First-principles data

| crystal | system | functional | remark | result |
|---|---|---|---|---|
| a-TiSi2O6 | reaction Ti-O + NH3 → Ti-NH2 + H-O of one molecule with one Ti-O bond, breaking one 1.82 Å bond, chosen for its low saddle-point energy, between an attacked Ti with 4 O ligands and a leaving O linking 2 Ti at an angle of 131° | transition-state theory on r²SCAN+rVV10 | not checked against measurements; a learned potential made the glass; other bonds change too; a higher saddle may lie on the way; no tunnelling or back reaction | log10 of the prefactor in s⁻¹ (including the zero-point term, 25 °C) 15.9; log10 of the prefactor in s⁻¹ (including the zero-point term, 400 °C) 14.4; log10 of the prefactor in s⁻¹ (including the zero-point term, 900 °C) 14.0 |
| a-As2Se3 | reaction As-Se + HF → As-F + H-Se of one molecule with one As-Se bond, one bond chosen as representative, 2.4 Å long, coordination 3 Se at the attacked As and 2 As at the leaving Se, angle at that Se 100° | transition-state theory on r²SCAN+rVV10 | not checked against measurements; a learned potential made the glass; the highest of 2 saddles; no tunnelling or back reaction | log10 of the prefactor in s⁻¹ (including the zero-point term, 25 °C) 12.9; log10 of the rate constant in s⁻¹ (once the molecule is beside the bond, 400 °C) 1.6; log10 of the rate per bond in s⁻¹ (in equilibrium with the gas at 1 bar, 400 °C) -1.9; log10 of the prefactor in s⁻¹ (including the zero-point term, 400 °C) 12.4; log10 of the rate constant in s⁻¹ (once the molecule is beside the bond, 900 °C) 6.0; log10 of the rate per bond in s⁻¹ (in equilibrium with the gas at 1 bar, 900 °C) 1.5 |
| a-WO3 | reaction W-O + H2O → W-OH + H-O of one molecule with one W-O bond, breaking one 1.76 Å bond, chosen for its low saddle-point energy, between an attacked W with 5 O ligands and a leaving O linking 2 W at an angle of 126° | transition-state theory on r²SCAN+rVV10 | not checked against measurements; a learned potential made the glass; other bonds change too; its cells are open ones, with large voids; no tunnelling or back reaction | log10 of the prefactor in s⁻¹ (including the zero-point term, 25 °C) 14.7; log10 of the prefactor in s⁻¹ (including the zero-point term, 400 °C) 13.7; log10 of the prefactor in s⁻¹ (including the zero-point term, 900 °C) 13.4 |
| amorphous SiO_x (x = 1.75) in a supercell of composition Si40O70 | reaction Si-Si + H2 → Si-H + H-Si of one molecule with one Si-Si bond, at one 2.33 Å bond picked for a low transition state and as typical, with the attacked Si bonded to 3 O and 1 Si, and the leaving Si to 2 O and 2 Si at angles of 103°, 113° and 114° to the bond | transition-state theory on r²SCAN+rVV10 | not checked against measurements; the glass is a bond-switching model; other bonds change too; no tunnelling or back reaction | log10 of the prefactor in s⁻¹ (including the zero-point term, 25 °C) 9.5; log10 of the rate constant in s⁻¹ (once the molecule is beside the bond, 400 °C) -8.2; log10 of the rate per bond in s⁻¹ (in equilibrium with the gas at 1 bar, 400 °C) -11.1; log10 of the prefactor in s⁻¹ (including the zero-point term, 400 °C) 9.5; log10 of the rate constant in s⁻¹ (once the molecule is beside the bond, 900 °C) -0.8; log10 of the rate per bond in s⁻¹ (in equilibrium with the gas at 1 bar, 900 °C) -3.6 |